DFT results

r²SCAN+rVV10//rev-vdW-DF2 gives the CH3C(CH2)(CH3)NH2 + O → CH3C(CH)(CH3)NH2 + OH reaction with all species adsorbed on Mo(110) (remark: the same calculation in rev-vdW-DF2 missed its lab check) a transition-state energy relative to the separately adsorbed reactants of 1.39 eV.
optB88-vdW//rev-vdW-DF2 gives the reaction Ru(CH2CHCH2)* + H* → Ru* + CH3CHCH2* on Ru(0001) (remark: the same calculation in rev-vdW-DF2 missed its lab check; the saddle is only one stage's, and another may be higher; DFT didn't follow the whole path) a transition-state energy relative to the separately adsorbed reactants of 1.15 eV.